First-principles data

NiIrPt2 [R3m, rhombohedral] / DFT-r2SCAN / bulk modulus B0: 265 GPa
Cr4GeAsN2 [P-6m2] / DFT-r2SCAN / bulk modulus B0: 158 GPa
Mn2Si [Immm, orthorhombic] / DFT-r2SCAN / bulk modulus B0: 89 GPa
Y3InS6 [Cmc21, orthorhombic] / DFT-r2SCAN / bulk modulus B0: 67 GPa